DFT results

Ca2In2O5 (I-42m) by HSE06 (remark: doubtful: it includes the strain energy of another functional's geometry) → E$_{f}$ -2.08 eV/atom
TaS (P63/mmc) by LDA → E$_{f}$ -0.97 eV/atom
AuInGe (F-43m) by r2SCAN → E$_{f}$ 0.11 eV/atom
K$_{2}$Mg$_{3}$P$_{4}$Pb (C222) by PBEsol → E$_{f}$ -0.40 eV/atom
BiMg$_{2}$O$_{6}$Sb (R$\bar{3}$) by SevenNet-l3i5 (machine-learned potential) → E$_{f}$ -1.89 eV/atom
B$_{2}$GaO$_{3}$S$_{3}$Sr (P1) by rVV10 (remark: doubtful: it includes the strain energy of another functional's geometry) → E$_{f}$ -1.63 eV/atom
PSbSiZn (Cc) by r2SCAN → E$_{f}$ -0.17 eV/atom
Al$_{2}$GeMgN$_{4}$ (I$\bar{4}$2m) by PET-OMat-S (machine-learned potential) → E$_{f}$ -1.01 eV/atom